First-principles data

[PBEsol] intermetallic In2Sn7 in #162, (0001) biaxial strain, ε∥ = +1%, ε⊥ = 0 (remark: doubtful): energy relative to the unstrained cell = 2.327 meV/atom